| compound | symmetry | case | theory | remark | gallium-69 hyperfine parameter along the principal axis of weakest coupling [MHz] | intermediate-magnitude principal value of the ⁶⁹Ga hyperfine tensor [MHz] | ⁶⁹Ga principal hyperfine coupling constant (largest in magnitude) [MHz] |
|---|---|---|---|---|---|---|---|
| wurtzite GaN | P63mc | Fe on Ga's site next to S on N's site, charge 0, spin 2, about Cs symmetry, nucleus: Ga with 4 N at 1.92 to 1.97 Å, 2.88 Å from the atom with the most spin, mean of 2 alike | HSE06 | the isotropic part lacks core polarization | 2.80 | 3.73 | 5.28 |
| beta-Ga₂O₃ | - | complex of a carbon substitutional on oxygen and a lithium interstitial (C_O–Liᵢ), charge 0, spin 1/2, on the O site with 4 Ga at a mean 2.01 Å, about C1 symmetry, nucleus: Ga with 5 O at 1.95 to 2.17 Å and 1 C at 2.05 Å, 2.05 Å from the atom with the most spin | HSE06 | this charge is never the stable one; the isotropic part lacks core polarization | 62.6 | 64.0 | 96.3 |